We ran r2SCAN ΔSCF on r2SCAN+rVV10 geometries on a C atom (in C5HF6O2; bonded to 3 F and C; C-F 1.33 to 1.35 Å, C-C 1.55 Å) of reacted hexafluoroacetylacetone (enol) (split into C5HF6O2 (on Si) and H (on O)) on dehydrated a-SiO2 (strained, exposed Si sites, 1.4 free OH nm⁻²) (adsorbed at an areal density of 0.69/nm²) (remark: not checked against measurements; one small patch, and a learned potential made the glass; the surface is metastable, as it has a lower form; other products may be lower) and found that its core-level C 1s binding-energy shift (relative to C bonded to 3 F and C in gaseous Hhfac, 1.34, 1.34, 1.34 and 1.52 Å from its heavy neighbours) is -1.11 eV, its initial-state part of the C 1s shift (relative to C bonded to 3 F and C in gaseous Hhfac, 1.34, 1.34, 1.34 and 1.52 Å from its heavy neighbours) is -0.40 eV and its final-state (screening) part of the C 1s shift (relative to C bonded to 3 F and C in gaseous Hhfac, 1.34, 1.34, 1.34 and 1.52 Å from its heavy neighbours) is -0.71 eV.
We ran PBEsol ΔSCF on r2SCAN+rVV10 geometries on a C atom (in C3H9Si; bonded to 3 H and Si; one of 3 alike) of reacted SiMe3F (split into C3H9Si (on Si) and F (on Si)) on pristine p(2×2)-reconstructed Si(100) with buckled dimers (adsorbed at an areal density of 0.85/nm²) (remark: not checked against measurements; other products may be lower) and found that its core-level C 1s binding-energy shift (relative to C bonded to 3 H and Si in gaseous SiMe3F) is -1.12 eV.
When a C atom (bonded to 3 H and N; 5.1 Å above the adsorbate-free surface's top heavy atom; one of 4 alike) of intact adsorbed Sn(NMe2)4 on Mo(110) (clean surface) (adsorbed at an areal density of 0.89/nm²) is calculated with PBEsol ΔSCF on r2SCAN+rVV10 geometries (remark: not checked against measurements; at best metastable, as a reacted form is lower; the hole is probably overscreened in this small cell; a charge-transfer final state, so the main line may lie higher), the core-level C 1s binding-energy shift (relative to C bonded to 3 H and N in gaseous Sn(NMe2)4, after adding the adsorbate-free surface's work function) is -0.63 eV.
When the hydrogen–carbon complex (H_i–C_i) in diamond (C) (charge -1, atom: C with 3 C at 1.31 to 1.41 Å, bonded to the defect's own C) is calculated with r2SCAN ΔSCF (remark: such values missed their lab check), the core-level C 1s binding-energy shift (relative to the perfect crystal) is -6.17 eV, the initial-state part of the C 1s shift (relative to the perfect crystal) is -5.79 eV and the final-state (screening) part of the C 1s shift (relative to the perfect crystal) is -0.38 eV.